Simulation summary

* V3Fe4 [I4/mmm], +1% biaxial strain in the (001) plane: DFT (PBEsol) (remark: doubtful) magnetic moment per atom 0.9 μB per atom
* Ti$_{2}$CrCoPt$_{2}$Al$_{2}$ [No. 47]: v2-sregTM magnetic moment per atom 0.1 μB per atom